Simulation summary

When Mo diffusion in bulk Rh is calculated with GGA-PBEsol (remark: the same calculation in r2SCAN missed its lab check), the activation energy for migration of the Mo–vacancy pair on Rh sites is 2.26 eV.